Calculated properties

When Ag2InBSe4 (space group I-4) is calculated with r2SCAN, the density is 5.81 g/cm³. When LaYFe₂Si₂ (space group P4mm) is calculated with r2SCAN, the calculated band gap is 0.00 eV. When Mn₂IBr₂F (space group P3m1) is calculated with r2SCAN+U+rVV10, the electrons per atom (filled shells, F 2p) is 5.8 and the band centre from the valence band top (filled shells, F 2p) is -4.20 eV. When BaPd3Sb (space group Imma) is calculated with r2SCAN, the width of hyperbolic range is 0.00 eV and the mean interband ε2 from 800 to 2500 nm is 21.